Calculated properties

Crystal	Space group	Case	Theory	Volume [Å³ per atom]
Cs₅RbAu₂Br₄	C2	-	r²SCAN	47.5
RbTaF₆	Fm3̄m	+2% uniaxial strain parallel to [001]	PET-OMat-S (machine-learned potential)	27.3